DFT results

Al-doped rutile TiO₂ with 2 Al replacing Ti and 1 O vacancy per 8 formula units, lowest arrangement found, (101) film strained 50% of the way to the lattice of IrO2, space group P1, the ideal rutile cell's axes, single domain at 0 K and fixed strain
functional: DFT (PBEsol)
remark: the same calculation in r2SCAN+rVV10 missed its lab check; r2SCAN+rVV10 missed a lab check of how strain shifts anatase's soft mode; undoped rutile TiO2 comes out much too soft
induced out-of-plane polarisation at a field of 1 MV/cm, in the softer sense: 6.03 μC/cm2
out-of-plane energy storage density at 1 MV/cm (softer polarity): 3.00 J/cm³

monoclinic (P21/c) HfO2 with Sc on 12.5% of the cation sites and compensating vacancies on 3.12% of the O sites, clamped to the polar phase's (001) plane at -2% biaxial strain, in its own lowest orientation, one quasi-random Hf28Sc4O62 cell
functional: DFT (PBEsol)
remark: not checked against measurements
average clamped static dielectric constant: 16.9
static κ normal to the film at fixed strain, long axis out-of-plane, 2-fold axis in-plane: 15.3
mean optical dielectric constant: 4.91
smallest principal value of ε_r^S (static): 14.7
middle eigenvalue of the static dielectric tensor at fixed strain: 17.8
ε_max^S (static, largest principal value): 18.2